First-principles data

formula  space group  functional  energy separation ΔE to the next valence band [eV]
Cs₄SnS₄  P4₂/nmc, tetragonal  r2SCAN+rVV10  0.00
Ba5SnS6  C2/m  r2SCAN+rVV10  0.67